O/c-TaN(100) (cubic phase) with 1.3 O atoms nm⁻² adsorbed on the originally clean surface, 0.77 nm² surface cell by r2SCAN+rVV10 (remark: a rebuilt layer, which a real surface needn't reach; from a provisional projection; the starting surface has a lower form) -> mean O-Ta ICOHP (added O bonded to 1 Ta) -12.53 eV, mean O-Ta bond order ICOBI (added O bonded to 1 Ta) 1.99